Calculated properties

According to r2SCAN+rVV10, TiCp(NMe2)3 adsorbed on bare C54-TiSi2(001) (coverage 0.64 per nm², intact) (remark: partly dissociated, with a bond stretched by over 18%; the thin slab distorts; the surface is metastable, as it has a lower form; at best metastable, as a reacted form is lower in r2SCAN+rVV10; a bond of the surface opens) has a change in work function on adsorption (ΔΦ) of -0.48 eV.

At the r2SCAN+rVV10 level, WCl5 adsorbed on bare Al(111) (coverage 0.91 per nm², intact) shows a change in work function on adsorption (ΔΦ) of 1.25 eV and an adsorbate spin magnetic moment from Hirshfeld partitioning (absolute value) of 1.39 μ_B.